CaMg2Zn (Cmcm, no. 63)
functional: r2SCAN
average Bader charge of Ca: 1.30 e
average Bader charge of Mg: 0.77 e
average Bader charge of Zn: -2.85 e

Mg6AgAu3 (P2_1/m, no. 11)
functional: r2SCAN
average Bader charge of Mg: 1.53 e
average Bader charge of Ag: -2.03 e
average Bader charge of Au: -2.38 e

VW2Mo5 (I4/mmm, no. 139)
functional: r2SCAN
average Bader charge of V: 0.81 e
average Bader charge of W: -0.21 e
average Bader charge of Mo: -0.08 e

SrAgW2O8 (P-1, no. 2)
functional: r2SCAN
average Bader charge of Ag: 1.07 e
average Bader charge of Sr: 1.71 e
average Bader charge of W: 3.08 e
average Bader charge of O: -1.12 e